{"formula": "α-quartz SiO₂", "case": "pair made of Si-site As and Si-site B, q = -1, S = 1/2, approximately C1 symmetry", "xc": "r2SCAN on HSE06 geometries", "remark": "this charge is never the stable one", "summed spin population Σρ(As) [electrons]": 0.36, "summed spin population Σρ(B) [electrons]": 0.00, "summed spin population Σρ(O) [electrons]": 0.63, "summed spin population Σρ(Si) [electrons]": 0.01}
{"formula": "bare Ru(0001)", "case": "C atom (bonded to H and 2 N, and to Ru of the surface; one of 2 alike) of intact adsorbed 1,2,4-triazole, coverage 0.99 per nm²", "xc": "r2SCAN ΔSCF on r2SCAN+rVV10 geometries", "remark": "not checked against measurements", "core-level C 1s binding-energy shift (relative to C bonded to H and 2 N in gaseous triazole, 1.32 and 1.36 Å from its heavy neighbours, after adding the adsorbate-free surface's work function) [eV]": -1.30, "initial-state part of the C 1s shift (relative to C bonded to H and 2 N in gaseous triazole, 1.32 and 1.36 Å from its heavy neighbours, after adding the adsorbate-free surface's work function) [eV]": 2.32, "final-state (screening) part of the C 1s shift (relative to C bonded to H and 2 N in gaseous triazole, 1.32 and 1.36 Å from its heavy neighbours, after adding the adsorbate-free surface's work function) [eV]": -3.62}
{"formula": "4H-SiC", "sg": "P63mc", "case": "F on C's site, 4H polytype, charge +2, spin 1/2, on the quasi-cubic site of C, about Cs symmetry, nucleus: C with 4 Si at 1.87 to 1.89 Å, 4.55 Å from the atom with the most spin, mean of 2 alike", "xc": "r2SCAN on HSE06 geometries", "remark": "this charge is never the stable one; in a test radical the isotropic part was over 25% off the all-electron value", "¹³C isotropic hyperfine parameter a_iso [MHz]": 17.6, "anisotropic ¹³C HFC A_aniso (A∥ = A_iso + 2A_aniso) [MHz]": 0.56}
{"formula": "OH-covered am-InGaZnO₄ in a rearranged geometry, with 3.4 × 10¹⁴ OH/cm² replaced by Br", "case": "removal of one surface atom as ZnBr2(g), surface area of 1.16 nm² per cell", "xc": "RPBE//r2SCAN+rVV10", "remark": "not checked against measurements; a rebuilt layer, which a real surface needn't reach; an upper bound; one patch of a glass that a learned potential made", "lowest removal energy found among the sites, with any ligands supplied by the surface [eV]": 2.31}
{"formula": "single Ru adatom on Pb-substituted Mo(110) (Pb in 1/4 of the top layer)", "xc": "RPBE", "remark": "not checked against measurements; the adatom is metastable, as it's lower once it enters or rearranges the surface; the added element's arrangement is assumed", "adatom migration barrier for hopping in the most favourable direction [eV]": 1.184, "E_a (exchange mechanism, adatom with surface atom) [eV]": 0.489}
{"formula": "Si(100)-(2×1), with one H on each dimer atom", "case": "reaction Si-H* + Hf(MeCp)2Me(OMe) → Si-Hf(MeCp)2Me* + MeOH (Hf(MeCp)2Me(OMe) = methoxo(methyl)bis(methylcyclopentadienyl)hafnium), 1.18 nm² cell", "xc": "rev-vdW-DF2//r2SCAN+rVV10", "remark": "r2SCAN+rVV10 missed its lab check on barriers; a lower path may exist; the saddle may be that of another motion", "E_TS − E_IS, with the adsorbed state as initial state (IS) [eV]": 1.38, "saddle-point energy relative to the isolated reactants [eV]": 0.73}
{"formula": "hydroxylated monoclinic HfO2(-111), with 2.3 terminal OH and 2.3 bridging OH per nm²", "case": "band of the bend of OH bonded to two Hf (the highest in wavenumber of 4 such; one mode per cell) at the reacting site after the step O-H* + Hf(OMe)4 → O-Hf(OMe)3* + MeOH, 1.3 nm² cell", "xc": "r2SCAN+rVV10", "remark": "not checked against measurements; the product may have lower forms", "IR band intensity per simulation cell (electric field along the surface normal) [km/mol]": 1.4}